Mn2Fe3 (001) surface in Fmmm, slab thickness = 9.9 Å / r2SCAN meta-GGA / magnetic moment 1.92 μB/atom
β-Co (001) surface, slab thickness = 14.0 Å / vdW-DF-cx / magnetic moment 1.62 μB/atom
Ru3HgB in Pm-3m / MS2 / magnetic moment 0.35 μB/atom
Mn2SbPSe6 in R3, two-dimensional structure, 2-layer stack / r²SCAN+rVV10 / magnetic moment 0.80 μB/atom
PdFe (11-20) surface in R-3m, slab thickness = 8.1 Å / DFT (PBE) / magnetic moment 1.67 μB/atom
FeSc2S4 in Fd-3m / MS2 / magnetic moment 0.57 μB/atom
FeCl2 in P42/mnm, (100) surface, 14.9 Å film / DFT (PBE) (remark: not the ground state) / magnetic moment 1.33 μB/atom
Bh CoPt in P-6m2, (11-20) surface, 9.4 Å film / DFT (PBE) / magnetic moment 1.14 μB/atom
CoCu in P-6m2 / SCAN / magnetic moment 0.87 μB/atom
ordered Ge0.5Si0.5CrTe3 in R3, two-dimensional structure, 1-layer-thick film / PBE+D3(BJ) / magnetic moment 0.60 μB/atom
VSeTe in P-3m1, two-dimensional structure, 1-layer-thick film / rev-vdW-DF2 / magnetic moment 0.31 μB/atom
Fe2Ni3 (100) surface in C2/m, slab thickness = 7.2 Å / DFT (PBEsol) / magnetic moment 1.51 μB/atom